DFT-r2SCAN predicts that CsK2Br3 in Immm has a harmonic mean of the directional hole effective masses of 1.546 mₑ and an energy relative to the P-3m1 phase of 10.49 meV/atom.
MN15-L gives Hf1 Mg2 N4 Ti1 in P2/m a harmonic mean of the directional hole effective masses of 0.440 mₑ.
r²SCAN+rVV10 predicts that In2SSe2 in I41md has a harmonic mean of the directional hole effective masses of 0.474 mₑ.
DFT-r2SCAN predicts that Ca4Nb2O9 in P63/m has a harmonic mean of the directional hole effective masses of 2.419 mₑ.
DFT-PBEsol predicts that Bi2 Rb1 S4 Tl1 in C2 has a harmonic mean of the directional hole effective masses of 0.607 mₑ, a G_H of 8.28 GPa, an aggregate Young's modulus Y (VRH) of 21.66 GPa, a Poisson's ratio (Hill) of 0.308 and a v_L (polycrystal) of 2.259 km/s.
r²SCAN+rVV10 predicts that O6 Sc2 Zn3 in R3m has a harmonic mean of the directional hole effective masses of 1.147 mₑ.
HSE06+D3(BJ) predicts that Al2 O11 Si3 Sn1 in P1 has a harmonic mean of the directional hole effective masses of 3.546 mₑ and a highest Γ-point phonon frequency of the simulation cell of 1134 cm^-1.
DFT (LDA) gives F6 In2 Pd1 in Fm-3m a harmonic mean of the directional hole effective masses of 1.457 mₑ, a G_H of 5.78 GPa, an aggregate Young's modulus Y (VRH) of 16.35 GPa, a C11 of 41.18 GPa and a C12 of 26.40 GPa.
r²SCAN+D3(BJ)-ATM gives F6 Li1 Pd1 Rb1 in P312 (remark: doubtful) a harmonic mean of the directional hole effective masses of 6.634 mₑ.
mTASK gives Al1 As2 In5 P4 in P3m1 a harmonic mean of the directional hole effective masses of 0.275 mₑ.
DFT-PBEsol gives PbHg2ZnS4 in I-42m a harmonic mean of the directional hole effective masses of 0.692 mₑ, a G_H of 7.94 GPa, an aggregate Young's modulus Y (VRH) of 22.75 GPa, a C11 of 74.46 GPa and a C12 of 55.95 GPa.
DFT-PBEsol predicts that LiMgBO3 (lithium magnesium borate) in P-1 has a harmonic mean of the directional hole effective masses of 2.369 mₑ, a G_H of 48.48 GPa, an aggregate Young's modulus Y (VRH) of 124.2 GPa, a Poisson's ratio (Hill) of 0.281 and a v_L (polycrystal) of 7.801 km/s.
SCAN predicts that Al2 As1 Ga2 P2 Sb1 in Pmm2 (remark: doubtful) has a harmonic mean of the directional hole effective masses of 0.332 mₑ.
PBEsol+SOC gives Li2 Na1 Rb1 S2 in P4mm (remark: doubtful) a harmonic mean of the directional hole effective masses of 1.131 mₑ.
r²SCAN+D3(BJ) gives Al1 La1 Lu1 O6 Y1 in R3 (remark: doubtful) a harmonic mean of the directional hole effective masses of 1.717 mₑ.
DFT-r2SCAN gives BaSrAl3GaO8 in P3 (remark: doubtful) a harmonic mean of the directional hole effective masses of 2.384 mₑ.
DFT-PBEsol gives Ag1 Ge1 Hg1 Na1 S1 Se3 in P1 (remark: doubtful) a harmonic mean of the directional hole effective masses of 1.003 mₑ.
r²SCAN+rVV10 predicts that Hg2 S3 Se1 Zn2 in P1 has a harmonic mean of the directional hole effective masses of 0.455 mₑ.
WC predicts that C3 Si2 Ti1 in P3m1 (remark: doubtful) has a harmonic mean of the directional hole effective masses of 0.746 mₑ.
rMS-RPBEl gives Ba1 S1 Se3 Sr3 in Pmmm a harmonic mean of the directional hole effective masses of 0.536 mₑ and a ΔE_mix vs. Pmmm Ba4SSe3 and Pmmm Sr4SSe3 of 13.17 meV/atom.
DFT-r2SCAN gives La3AgO6 in P2/m a harmonic mean of the directional hole effective masses of 2.360 mₑ.
DFT-r2SCAN gives Cl6 Fr2 K1 Tl3 in Amm2 a harmonic mean of the directional hole effective masses of 0.856 mₑ.
BEEF-vdW predicts that Ca2Ga2S5 in P-3m1 has a harmonic mean of the directional hole effective masses of 0.769 mₑ.
r²SCAN+D3(BJ) gives As4 O3 S1 in P1 a harmonic mean of the directional hole effective masses of 0.743 mₑ, a G_H of 13.91 GPa, an aggregate Young's modulus Y (VRH) of 35.17 GPa, a highest Γ-point phonon frequency of the simulation cell of 626.0 cm^-1 and a Poisson's ratio (Hill) of 0.265.